DFT results

Task: estimate the DFT (PBEsol) result for a sulfur-for-oxygen substitution in 3R-CuInO2 (1 in every 14 substituted).
Answer: ΔE_sub 2.28 eV

Task: estimate the DFT (r2SCAN) result for a zinc-for-gallium substitution (site 2 of 3) in HfRh4Ga3 in P4/mmm (1 in every 12 substituted).
Answer: ΔE_sub 0.04 eV

Task: estimate the r2SCAN+D3(BJ) result for an indium-for-cadmium substitution (site 3 of 3) in CdI2 in P-3m1 (1 in every 12 substituted).
Answer: ΔE_sub 0.77 eV

Task: estimate the SG4 result for S substituting for As (site 2 of 2) in In4P2AsSb in Cm (1 in 4).
Answer: ΔE_sub -0.09 eV

Task: estimate the hybrid DFT (HSE06) result for Mg substituting for In in Ta3In in Pm-3n (1 in 8).
Answer: ΔE_sub 1.07 eV

Q: What does hybrid DFT (HSE06) give for a sulfur-for-selenium substitution (next to 3 Mg and 3 Sc) in MgScSe2 in P-3m1 (1 in every 18 substituted)?
A: The ΔE_sub is -0.30 eV.

Q: What does DFT (r2SCAN) give for a tantalum-for-tin substitution in Ti3Sn in Pm-3m (1 in every 8 substituted)?
A: The ΔE_sub is 1.23 eV.

Q: What does hybrid DFT (HSE06) give for a strontium-for-barium substitution in Ba2Sc2O5 in Pbam (1 in every 8 substituted) (remark: doubtful: it includes the strain energy of another functional's geometry)?
A: The ΔE_sub is 0.03 eV.

Q: What does hybrid DFT (HSE06) give for a gallium-for-antimony substitution in HgSbAs in P3m1 (1 in every 9 substituted)?
A: The ΔE_sub is -0.35 eV.

Task: estimate the optB88-vdW result for an indium-for-magnesium substitution in MgRh2Al in P4/mmm (1 in every 8 substituted) (remark: doubtful: it includes the strain energy of another functional's geometry).
Answer: ΔE_sub 0.01 eV

Task: estimate the DFT (LDA) result for an aluminum-for-tin substitution (site 2 of 2) in Sn3Si5 in P-4m2 (1 in every 12 substituted) (remark: doubtful: it includes the strain energy of another functional's geometry).
Answer: ΔE_sub 0.13 eV

Q: What does PET-OMat-S (machine-learned potential) give for an indium-for-silver substitution in Ba2AgZn4Ge3 in P-4m2 (1 in every 4 substituted)?
A: The ΔE_sub is -0.23 eV.

Task: estimate the vdW-DF-cx result for a silicon-for-gallium substitution (next to 3 As and 1 P) in Ga3Al3P2As4 in Pmm2 (1 in every 6 substituted) (remark: doubtful: it includes the strain energy of another functional's geometry).
Answer: ΔE_sub 1.50 eV

Q: What does DFT (PBEsol) give for a gallium-for-platinum substitution (next to 4 Pd and 8 Pt) in MoPt6Pd in P4/mmm (1 in every 24 substituted)?
A: The ΔE_sub is -1.20 eV.

Task: estimate the SevenNet-0 (machine-learned potential) result for a silicon-for-arsenic substitution (site 3 of 8) in In5Al3As8 in R3m (1 in every 24 substituted).
Answer: ΔE_sub 1.11 eV

Q: What does r2SCAN+rVV10 give for Bi substituting for Se in a sheet of ScSbSeTe2 (1 in 4)?
A: The ΔE_sub is 2.80 eV.